{"formula": "RP-structured Ca3Sn2O7", "case": "Cmc21, zero stress, ideal RP cell axes, a ≤ b", "xc": "DFT (LDA)", "remark": "not checked against measurements", "site-averaged Sn polar displacement δ_a [Å]": 0.025, "mean Sn polar displacement ⟨u_b⟩ [Å]": 0.025, "average polar displacement of Sn along c [Å]": 0.000, "ionic polarisation (point-charge model, formal valences) [μC/cm²]": 12.8}
{"formula": "perovskite polymorph of PbSnO3", "case": "R3c phase, no external stress, a ≤ b ≤ c in pseudocubic notation", "xc": "r²SCAN+rVV10", "remark": "not checked against measurements", "site-averaged Sn polar displacement δ_a [Å]": 0.076, "mean Sn polar displacement ⟨u_b⟩ [Å]": 0.076, "average polar displacement of Sn along c [Å]": 0.076}